DFT results

- gas-phase reaction SiH3Cl → SiH2 + HCl: ωB97M-V (remark: this method missed its lab check on main-group barriers; the saddle lies below the separated products) Eyring activation enthalpy at 298 K (single step) 302.8 kJ/mol, entropy change on activation at 298 K and 1 bar, one step 17 J/(mol K)
- amorphous In-Ga oxide (In:Ga = 1:5), In atom (neighbours O at 2.09, 2.10, 2.18, 2.26 and 2.28 Å; nearest metal Ga at 2.92 Å; 2.17 Å from the defect) at an O vacancy (charge +1; the missing O was bonded to 1 In and 2 Ga; nearest metals Ga at 1.9 Å, In at 2.2 Å, Ga at 2.4 Å, Ga at 3.4 Å and Ga at 3.7 Å): LAK on r2SCAN geometries (remark: not checked against measurements; a learned potential made the glass; the isotropic part lacks core polarization; this form is never the stable one in HSE06) isotropic ¹¹⁵In HFCC 684 MHz, A_min(¹¹⁵In) (hyperfine principal value of smallest magnitude) 654 MHz, principal value of A(¹¹⁵In) with the second-largest magnitude 658 MHz, principal ¹¹⁵In hyperfine coupling constant of greatest magnitude 740 MHz
- tungsten carbide (WC) (P6̄m2), silver diffusion via vacancies, C sublattice, paired with V_C, rich limits at the elemental references or the onset of spontaneous vacancy formation, other compounds not considered: RPBE on r2SCAN geometries (remark: the same calculation in r2SCAN missed its lab check; an upper bound; diffusion in real samples may be far faster) activation energy for diffusion including vacancy formation in the tungsten-rich limit 4.70 eV, activation energy for diffusion including vacancy formation in the carbon-rich limit 5.11 eV
- α-cristobalite SiO₂(101) with 4.9 single Si-OH groups per nm², reaction Hf-O-H* + Zr(NMe2)4 → Hf-O-Zr(NMe2)3* + HNMe2 (next cycle's ligand exchange; following O-H* + HfCl4 → O-HfCl3* + HCl and then O-HfCl3* + H2O → O-HfCl2(OH)* + HCl and then O-HfCl2(OH)* + H2O → O-HfCl(OH)2* + HCl and then O-HfCl(OH)2* + H2O → O-Hf(OH)3* + HCl; the grafted Hf is bonded to one O and one OH of the surface), cell cross-section 1.63 nm² parallel to the surface: transition-state theory on rev-vdW-DF2//r2SCAN+rVV10 (remark: r2SCAN+rVV10 missed its lab check on barriers; the products lie above the transition state) log10 of the rate constant in s⁻¹ from the adsorbed state at 100 °C 11.6, log10 of the rate constant in s⁻¹ from the adsorbed state at 200 °C 11.8, log10 of the rate constant in s⁻¹ from the adsorbed state at 300 °C 12.0, log10 of the rate constant in s⁻¹ from the adsorbed state at 400 °C 12.1
- hydrogen interstitial (H_i) in amorphous In-Zn oxide with In:Zn = 1:2, average over 6 sites with 2 Zn around the site: HSE06 (remark: a learned potential made the glass; not checked against measurements; in r2SCAN it would probably ionise first at some sites; a larger cell would probably lower r2SCAN's barrier at some sites) Ea,min of a single metal-to-metal H hop, q = -1 0.92 eV
- the aqueous cleavage of the Si-O bond of SiF2-O in the ring SiF2O(SiH2O)4 (a cluster model of SiO2) by HF with H3O⁺, 3 further explicit waters, etchant at 1 mol/L, its parts already together, associative path: ωB97M-V/C-PCM//B3LYP-D4 (remark: this method missed its lab check) largest free energy barrier at 25 °C measured from the reactants or any preceding minimum 66.6 kJ/mol, common logarithm of the transition-state theory (TST) rate per bond per second with 1 molar pre-associated etchant at 25 °C 1.1
- interstitial H in non-crystalline Ga₂O₃, 180-atom model no. 6: HSE06 (relaxed in HSE06) (remark: a learned potential made the glass; the activation energy is too high, to judge by measurements) migration energy for long-range transport measured from the global-minimum site, charge state +1 1.66 eV
- Ru(CH2C(CH)CH2) adsorbed on Ru(0001): rev-vdW-DF2 q_ads (Bader) -0.42 e, Δφ on adsorption at 1.02 nm² per adsorbate -0.78 eV, harmonic ν_max of the adsorbate 3059 cm-1
- gaseous InMe(AsH3), name: (arsine)(methyl)indium: r2SCAN-D4//ωB97X-D3(BJ) (remark: not checked against measurements) vertical ionisation energy (VIE) 7.04 eV, adiabatic ionization energy 6.74 eV, vertical first electron affinity 0.23 eV
- gaseous GeI4, name: germanium tetraiodide: B2GP-PLYP-D3(BJ)//ωB97X-D3(BJ) (remark: not checked against measurements; probably a little low, as the bonds to iodine come out too short) vertical first electron affinity 1.73 eV, VDE of the anion 2.86 eV
- zirconia (ZrO₂) (P4₂/nmc), aluminum in an interstitial position (Alᵢ): HSE06 shortest Al–O separation, defect charge +3 1.84 Å, shortest Al–O separation, defect charge +1 1.80 Å
- the reaction NH3* → NH2* + H* on Ir(111) precovered with 3.1 acac per nm², 1.61 nm² cell, acac: acetylacetonate: harmonic transition-state theory on r2SCAN+rVV10//rev-vdW-DF2 (remark: the same calculation in rev-vdW-DF2 missed its lab check on clean surfaces' barriers; the layer rearranges into a higher form than its reference, and a lower one may exist; the layer has a lower arrangement that the search missed; the layer rearranges into a lower form than its reference; the search may have missed a lower arrangement of the layer) log₁₀ of the forward rate constant kf (s⁻¹) at 200 °C 1.0, log₁₀ of the forward rate constant kf (s⁻¹) at 300 °C 3.2, log₁₀ of the forward rate constant kf (s⁻¹) at 400 °C 4.7
- β-Ga₂O₃:F (C2/m) with [F] = 1.6×10²¹ cm⁻³ (2.78% of the O sites), periodically repeated neutral dopants, site with 3 Ga neighbors (1 tetrahedrally coordinated), r2SCAN lattice constants of the pristine host, site symmetry m, no SOC: LAK on r2SCAN geometries (remark: not checked against measurements; another form is close in energy, and other methods may prefer it) Ω_cell × rms electron–dopant matrix element Mkk′ for k and k′ 0.67 Å⁻¹ apart at 1.21 eV from the band edge 49 eV Å³
- bare buckled-dimer Si(100)-p(2×2) + H (13.5 nm⁻²), recoil ejection of SiH3 from the surface, COM kick to SiH₃ along the outward normal, E_recoil = 3.858 eV, 1 Si-Si bond to slab, group's Si at depth 0.90 Å from topmost atom, A_cell = 1.18 nm², T = 0 K, one run: r2SCAN molecular dynamics surface-normal KE of SiH₃ at 10.62 fs 3.19 eV, surface-normal KE of SiH₃ at 23.44 fs 2.12 eV, surface-normal KE of SiH₃ at 38.84 fs 1.21 eV, surface-normal KE of SiH₃ at 63.04 fs 0.51 eV, surface-normal KE of SiH₃ at 96.04 fs 0.26 eV
- Be on Ta's site in amorphous Ta2N, mean over sites: PBEsol on r2SCAN geometries (remark: not checked against measurements; a learned potential made the glass) substitution energy with bulk Be and bulk Ta as reference states 0.86 eV
- the Σ11 (113)[1-10] symmetric tilt grain boundary in rock-salt TiC: PBEsol + Landauer transport (remark: the same calculation in r2SCAN missed its lab check on pure metals' clean boundaries) AR 16.9 fΩ m², average probability of electron reflection 84.4 %, Landauer conductance per unit area 0.04999 ×10¹⁵ S/m²
- P42/nmc tetragonal ZrO₂, Ni on 3.12% of cation sites, compensating O vacancies on 1.56% of O sites, stress-free, Zr₃₁NiO₆₃ SQS supercell, one configuration: r2SCAN+rVV10 volume per cation 33.41 Å³, net spin moment per supercell from a spin-parallel start 2 Bohr magnetons
- reaction SiF* + H* → HF* + Si* on Si-terminated C54-TiSi2(111): harmonic transition-state theory on RPBE//rev-vdW-DF2 (remark: the surface itself rearranges; a lower path, on which other bonds change too, may exist) common logarithm of the rate constant of the back reaction in s⁻¹ per site, at 300 °C and unit coverages 7.3
- aqueous cleavage of the Si-H bond of SiH-H on an edge of a ten-atom cage cut from silicon and capped with H, as on a (100) face (a cluster model of silicon) by F⁻, 3 additional explicit H₂O, etchant at 1 mol L⁻¹, associative reaction path: PBE0-D3(BJ)/SMD//B3LYP-D4 (remark: this method missed its lab check) largest free energy barrier at 25 °C measured from the reactants or any preceding minimum 113.4 kJ/mol, base-10 logarithm of the per-bond Eyring rate in s⁻¹ at 25 °C and an etchant concentration of 1 mol L⁻¹ -7.1
- bare Rh(111) surface, C atom (bonded to 2 H and 2 C; C-C 1.51 to 1.52 Å) of intact adsorbed BuSH, adsorbate coverage of 1.01 per nm²: PBEsol ΔSCF on r2SCAN+rVV10 geometries (remark: not checked against measurements; at best metastable, as a reacted form is lower) core-level C 1s binding-energy shift (relative to C bonded to 2 H and 2 C in gaseous BuSH, 1.52 and 1.53 Å from its heavy neighbours, after adding the adsorbate-free surface's work function) -0.75 eV
- gas-phase reaction WOF4(NH3) → WOF4 + NH3: PBE0-D3(BJ) W-N bond length to the leaving ligand in the reactant 2.405 Å, sum of Wiberg-Mayer bond orders to the leaving ligand 0.25, reciprocal of the compliance constant of the bond that breaks 87 N/m, Q_Bader(L), L = leaving ligand, reactant geometry 0.11 e, electronic bond dissociation energy without fragment relaxation 124 kJ/mol
- single gas-phase pair of neutral Y and Xe atoms, collision: head-on, energy: CM frame, electronic state: lowest found: scalar-relativistic Hartree-Fock (remark: not checked against measurements) distance of closest approach at 1 eV 2.888 Å, distance of closest approach at 3 eV 2.451 Å, distance of closest approach at 10 eV 2.039 Å, distance of closest approach at 30 eV 1.682 Å, distance of closest approach at 100 eV 1.300 Å, distance of closest approach at 300 eV 0.982 Å
- InGaZnO₄ (amorphous, low density, 5.53 g/cm³), Zn atom (bonded to 4 O; to 5 O without the defect; 1.74 Å from the defect) at an O vacancy (charge 0; the missing O was bonded to 1 In, 1 Ga and 1 Zn; nearest metals Ga at 1.5 Å, Zn at 1.7 Å, In at 2.1 Å, Ga at 2.8 Å and Ga at 3.3 Å): LAK on r2SCAN geometries (remark: such values missed their lab check; a learned potential made the glass) electric quadrupole interaction constant C_Q(⁶⁷Zn) 13.4 MHz
- reaction Al(dmap)(CH3)2* → Al(dmap)(CH3)* + CH3* on Cu(111), dmap: 1-dimethylamino-2-propoxide: rev-vdW-DF2 Al-C separation at the saddle point for the dissociating bond 2.59 Å, magnitude of the imaginary vibrational wavenumber at the saddle point, slab kept rigid 123 cm-1, net Bader charge on the adsorbate in the activated complex 0.25 e, ZPE correction to the forward barrier 0.00 eV
- isolated slab with 6 metal-atom layers built from bulk P21/c HfO₂ in the (001) orientation, each surface carrying 2 added NH₃ per 26 Å²: one-shot HSE06 on r2SCAN+rVV10 orbitals and geometries (remark: this method missed its lab check; sensitive to the arrangement of H; the k-mesh can miss a band edge) ionization energy from the bulk VBM averaged over both surfaces 5.29 eV
- CHNH₂ on the Si-terminated (111) surface of NiSi₂: optB88-vdW//rev-vdW-DF2 (remark: the same calculation in rev-vdW-DF2 missed its lab check) energy of formation from CH₄(g), NH₃(g) and H₂(g) 1.45 eV
- polar o-HfO₂ with 18.8% of the cations replaced by Sb and 4.69% of the O sites left vacant as compensation, stress-free, one Hf₂₆Sb₆O₆₁ SQS, monodomain, 1 = long axis, 3 = polarization direction with fluorite as the nonpolar reference: PBEsol (remark: not checked against measurements) stiffness coefficient C11 269 GPa, stiffness coefficient C22 288 GPa, stiffness coefficient C33 300 GPa, stiffness coefficient C23 101 GPa, stiffness coefficient C13 76 GPa, stiffness coefficient C12 98 GPa
- InAl₇N₈ (Cm), sodium-on-indium substitution (Na_In), ordered alloy: HSE06 (remark: this charge state isn't settled) shortest Na–N separation, defect charge +4 2.31 Å, Na dopant offset from the lattice site at q = +4 1.37 Å, shortest Na–N separation, defect charge -1 2.14 Å, Na dopant offset from the lattice site at q = -1 0.06 Å, shortest Na–N separation, defect charge -2 2.14 Å, Na dopant offset from the lattice site at q = -2 0.01 Å
- thin melt-and-quench Si₃N₄ overlayer on the (110) surface of CsCl-type IrAl, layer atom density 47 per nm², sample mean (N = 2), simulation cell area 101 Å²: PBEsol + SOC + Boltzmann transport (remark: the same calculation in r2SCAN missed its lab check on pure metals; a learned potential made the layer; a wider cell would probably scatter more) 1 - p (0 for a specular surface) 0.426, Δρ·d per surface, thick-film limit, averaged over current directions 18.51 μΩ cm nm, thickness-normalised excess resistivity Δρ·d for one surface of a thick film, current in the [001] direction 14.62 μΩ cm nm, thickness-normalised excess resistivity Δρ·d for one surface of a thick film, current in the [11̄0] direction 22.26 μΩ cm nm
- As-for-Se substitution in a freestanding 1T-phase ZrSe₂ monolayer: HSE06 (remark: depends on the cell's size; not checked against measurements) neutral-defect formation energy with μ_As and μ_Se from solid As and solid Se 2.54 eV
- reaction 2 Ni(acac)2(g) + 1/2 Si2Cl6(g) + 7/2 H2(g) → Ni2Si(s) + 4 CH3C(O)CHCCH2(g) + 3 HCl(g) + 4 H2O(g), acac: acetylacetonate: CCSD(T) with measured sublimation enthalpies and rev-vdW-DF2's formation energy of the solid ΔHr at 298 K 6.85 eV
- Si₄₄N₆₂H₂₆ supercell representing amorphous SiN:H with 20 at% H, reaction Si-N + H2O → Si-OH + H-N of one molecule with one Si-N bond, one representative bond, d(Si–N) = 1.71 Å, forming ∠Si–N–Si = 111° and 131°, attacked Si bound to 4 N, leaving N to 3 Si: r2SCAN+rVV10 (remark: the glass is a bond-switching model) change in zero-point energy on forming the prereaction complex from the gas-phase molecule and the empty glass 0.12 eV